r²SCAN predicts that Al3Y2LaO9 [Pnma] has a density of 5.73 g/cm³, an energy above competing phases of 25 meV/atom and a cohesive energy of 6.84 eV/atom. r2SCAN+rVV10 predicts that GaBeAgTe3 [P2_12_12_1] has a volume of 28.4 Å³/atom. r²SCAN gives CsBa3HfTa2O12B [P4bm] a volume of 15.7 Å³/atom. r2SCAN+rVV10 gives Cs2Ge2SiO7(001) [C2] (alternative termination) a surface energy of 0.35 J/m2. r²SCAN gives CdMg2TeSe2 [Imm2] a density of 4.23 g/cm³, an energy above competing phases of 53 meV/atom and a cohesive energy of 3.09 eV/atom. SCAN gives Al4Cu4TeS7 [P1] a density of 3.85 g/cm³. r²SCAN gives CdMgSr2As2Se [P6_3mc] a computed band gap of 1.45 eV. r²SCAN gives Hf15AsO32 [P1] a volume of 11.6 Å³/atom. HSE06 gives SiTe3O8 [Ia-3] a net magnetic moment of 0.00 μB/atom. r²SCAN gives Zr4CN3 [Pm-3m] a volume of 12.3 Å³/atom. r²SCAN gives TiZr2C3(10-1) [C2/m] a work function of 4.16 eV. r2SCAN+rVV10 predicts that Sr16Ge3As2Te7 [P1] has a Young's modulus of 54 GPa. r2SCAN+U gives CoNiO2 [R-3m] a largest atomic moment of 1.08 μB, a magnetisation of 0.30 T, a size of the spin polarisation at Fermi level of 100 % and a lead of parallel spins over the best other order of 165 meV per magnetic atom. r²SCAN gives Mo2ZrO8(100) [P4/nnc] a surface energy of 0.36 J/m2. r2SCAN+U gives ZnMnTeO6 [P321] a bulk modulus of 180 GPa. RPBE predicts that Cu2Ac3BaN4 [Amm2] (compare: mixture) has a volume in RPBE of 20.43 Å³ per atom and a formation energy in RPBE of -0.601 eV per atom. r2SCAN+rVV10 gives GaAgCa2Te4 [I-42m] a formation energy of -0.89 eV/atom. r²SCAN gives Ru4TaHfSc2(11-20) [R-3m] a work function of 4.20 eV. r2SCAN, against HSE06's band edges predicts that interstitial H in Cu2S [P43212] has a defect's donor level, below the conduction-band bottom of 0.87 eV, a defect's acceptor level, above the valence-band top of 1.36 eV, a defect's deepest level, from the nearer band edge of 0.86 eV and a formation energy of interstitial H⁺ at the valence-band top of 0.88 eV. r²SCAN gives AlTi36N40 [P-4] a volume of 9.7 Å³/atom. r²SCAN predicts that Au9MgK2 [Pmm2] has a volume of 21.5 Å³/atom. r2SCAN+rVV10 gives CdLi2SiTe4(100) [C2/m] (remark: perhaps lowered by a distortion) a surface energy of 0.20 J/m2. r2SCAN, from the Fermi surface gives ordered Hf0.5Ti0.5Al [I4/mmm] a mean plasma frequency of 4.16 eV. r2SCAN+rVV10 gives Ba2Ge5N8 [Pmn2_1] a computed band gap of 2.57 eV.